Simulation summary

## La-for-Si substitution in the near-interface region of SiO2 on polar-oriented 4H-SiC, 4H-SiC(000-1)/SiO2, C face, interface 2, 0.9 Å inside the SiC, site coordination 4 C
HISS results
remark: one site in one model; one charge is only metastable; includes a wider rearrangement of the stack; not converged with the cell's size
(-1/-2) charge transition level above the VBM of 4H-SiC: 3.90 eV